compound, method, remark, "Ti–C distance in the transition state, breaking bond [Å]", "absolute value of the transition-state imaginary frequency, frozen slab [cm⁻¹]", net charge on the adsorbate at the saddle point (Bader partitioning) [e], "ZPE correction to E_a,fwd [eV]"
reaction Ti(CH3)2Cp2* → Ti(CH3)2(Cp)* + (Cp)* on Si-terminated TiSi(210) (axes b < c < a), rev-vdW-DF2, DFT didn't follow the whole path; the saddle is mainly another motion than the bond's breaking, 2.35, 80, -0.31, -0.12